compound  system  theory  remark  area-normalised count of contacts from film hafnium to electrode rhodium [per nm²]  minimum Hf(film)–Rh(electrode) interatomic distance d_min [angstrom]  mean interfacial bond length between film Hf and electrode Rh [angstrom]  area-normalised count of contacts from film zirconium to electrode rhodium [per nm²]  minimum Zr(film)–Rh(electrode) interatomic distance d_min [angstrom]  mean interfacial bond length between film Zr and electrode Rh [angstrom]
shorted Hf₀.₅Zr₀.₅O₂-based FeCAP (Pca21 phase, (111) orientation) with Rh(111) electrodes  6 cation planes thick, ordered alloy, fcc Rh strained to fit the film, abrupt single-domain model, polarization counted from cubic fluorite, with 1/2 H added for each outermost cation at its top interface, polarized away from the top interface, at the interface that the polarization points away from  r2SCAN+rVV10  not checked against measurements  15.5  3.07  3.49  11.0  3.23  3.46